Simulation summary

ErCo2Si2 (I4/mmm) was studied in MACE-MPA-0 (machine-learned potential), where its ΔEf equals -0.84 eV per atom.
Within DFT-r2SCAN, a (100) slab of HgZnSeTe (Pmn21) (thickness t = 4.3 Å) is found to have a mean NN distance of 2.505 Å, a vertical distance between the film's topmost and bottommost nuclei of 2.948 Å and a shortest interatomic distance of 2.370 Å.
Within PET-MAD-S 1.6 (machine-learned potential), the (10-10) surface of PtCu2 (P-3m1) (6.9 Å film) is found to have a surface energy γ of 1.92 J m-2.
Within DFT-r2SCAN, a (100) slab of RhPt5 (Cmmm) (thickness t = 3.9 Å) is found to have a mean NN distance of 2.669 Å, a vertical distance between the film's topmost and bottommost nuclei of 1.869 Å and a shortest interatomic distance of 2.650 Å.
Within DFT-r2SCAN, VMo2O8 (P-3m1) is found to have a net magnetization of 0.09 μ_B/atom.
Within DFT (LDA), a 2D sheet of Nb2Mo2S3Se5 (Cm) (thickness of 2 layers) (remark: doubtful) is found to have a vacuum work function of 5.92 eV.
Within DFT-PBEsol, the neutral point defect Cl_i in Na3InCl6 (R3) (supercell of 30 atoms) is found to have a calculated occupied-unoccupied gap of 0.736 eV.
Within optB88-vdW, the neutral point defect Nb_Pd in NbPdGe (P-62m) (supercell of 27 atoms) is found to have a density of states N(E) averaged over approximately EF ± 0.4 eV of 0.654 states/eV per atom.
Within r2SCAN+SOC, Pt7SnSb2 (I4/mmm) (remark: doubtful: it includes the strain energy of another functional's geometry) is found to have a ΔEf of -0.29 eV per atom.
Within DFT (LDA), the neutral point defect V_F in Na2SnF6 (P-31m) (27-atom simulation cell, with respect to the elemental phases) (remark: doubtful: it includes the strain energy of another functional's geometry) is found to have an energy of formation of 4.94 eV.
A (100) slab of EuHBr (P4/nmm) (thickness t = 10.1 Å) was studied in HISS, where its E_vac − E_VBM equals 4.33 eV.
Within r2SCAN+D3(BJ)-ATM, a (10-10) slab of MgZn2O3 (P-3m1) (thickness t = 10.4 Å) is found to have a conduction band minimum below the vacuum level of 5.05 eV.
Within r2SCANh+SOC, the point defect P_As (site 2 of 4) in Ga6AlAs4Sb3 (P1) (1 of 8 replaced) is found to have a calculated widest gap in the density of states around EF of 1.140 eV and a calculated occupied-unoccupied gap of 1.140 eV.
K2NaBP2 (C2/m) was studied in B3LYP, where its calculated widest gap in the density of states around EF equals 2.860 eV and its calculated occupied-unoccupied gap equals 2.860 eV.
Within r2SCAN+D3(BJ), a neutral Hg-on-Te antisite (site 5 of 5) in Cd4HgTe5 (Cm) (30-atom cell, from the pure elements) is found to have an energy of formation of 2.55 eV.
Within WC, a (10-10) slab of RuAl6Si2 (P-62m) (thickness t = 17.5 Å) is found to have a density of states N(E) averaged over approximately EF ± 0.2 eV of 0.241 states/eV per atom.
Cd substituting for Pb (3-fold site) in Pb3O4 (P42/mbc) (1 in 12) was studied in DFT-PBEsol, where its substitution energy E_sub equals 0.64 eV.
Within rVV10, the point defect Ni_Ge in hexagonal GeSb4Te7 (P-3m1) (1 of 4 replaced) is found to have a substitution energy E_sub of 0.87 eV.
A thin film exposing the (110) face of TiTaMoIr (film thickness ~9 Å) was studied in SG4, where its vacuum work function equals 4.58 eV.
Ca3Au6Si5Ge (Fmm2) was studied in PET-OMat-S (machine-learned potential), where its ΔEf equals -0.49 eV per atom.
A (110) slab of Y2ScZn (P4mm) (thickness t = 9.7 Å) was studied in DFT-HSE06, where its vacuum work function equals 3.06 eV.
Within DFT-PBEsol, Ni5Co5Cu (Cm) is found to have a net magnetization of 1.03 μ_B/atom.
A neutral Sn vacancy (9-fold site) in Ta4Ni5Sn5 (I-4) (28-atom cell, from the pure elements) was studied in vdW-DF3-opt2 (remark: doubtful: it includes the strain energy of another functional's geometry), where its energy of formation equals 4.65 eV.
The neutral point defect Rh_Bi (site 3 of 4) in Y4Rh3Bi8 (P-4m2) (supercell of 30 atoms) was studied in optB88-vdW, where its density of states N(E) averaged over approximately EF ± 0.4 eV equals 0.742 states/eV per atom.